Simulation summary

PN2H (P212121) by r²SCAN => largest shear thickness coupling k2 1.2 %, largest clamped film e31f 0.42 C/m², largest harvesting figure 2.7 GPa
Ruddlesden-Popper SrSm2Al2O7, evaluated at temperature T = 600 K by r²SCAN => frequency below which heat is carried in 100 nm grains (50%) 152 cm-1, frequency below which heat is carried in 100 nm grains (90%) 531 cm-1
Sb3O4Cl (P2/c) by HSE06 => electronic permittivity 4.53, refractive index 2.13, birefringence 0.096, reflectance below the gap 0.130, electronic polarisability 18.9 Å³ per formula unit
Si3As4 (P-43m) by r²SCAN (remark: signs depend on the cell's orientation) => Pockels coefficient (r41) -3.74 pm/V
MgAl2Te4 (No. 121) by r²SCAN and r²SCAN+rVV10 => refractive indices for light polarised (across c) 2.554, refractive indices for light polarised (along c) 2.478
LiNbO3-type PbZnO3 (No. 161), holes by r²SCAN + SOC (remark: The undoped crystal's own electrons and holes change the coefficient by 10 μV/K or more up to 10¹⁹ per cm³ at 300 K, up to 10²⁰ at 600 K and up to 10²¹ at 900 K, and the second set's often at heavier doping and lower temperature too. Those values, of which some even have their sign reversed, hang on the gap, and on giving electrons and holes the same relaxation time. r2SCAN usually makes a gap too narrow. HSE06 gives these bands a gap of 1.19 eV) => highest power factor over relaxation time (300 K) 28 ×10¹⁰ W/(m K² s), highest power factor over relaxation time (600 K) 41 ×10¹⁰ W/(m K² s), highest power factor over relaxation time (900 K) 39 ×10¹⁰ W/(m K² s)
SnGeO4 (No. 109), electrons by HSE06 + SOC => Seebeck coefficient at 900 K (doping 1e+18 per cm³) -458 μV/K, Seebeck coefficient at 900 K (doping 1e+19 per cm³) -264 μV/K, Seebeck coefficient at 900 K (doping 1e+20 per cm³) -101 μV/K
BaSe3 (No. 113), evaluated at temperature T = 300 K by r²SCAN+rVV10 => lattice thermal conductivity within one 100 nm grain (a) 1.0 W/(m K), lattice thermal conductivity within one 100 nm grain (b) 1.0 W/(m K), lattice thermal conductivity within one 100 nm grain (c) 0.97 W/(m K)